Simulation summary

diffusion of the O interstitial or interstitialcy along the Σ13 (31-40) twin boundary in WC-type TaN by RPBE (remark: not checked against measurements) → energy of the defect at the boundary minus that of the same defect in bulk TaN -3.36 eV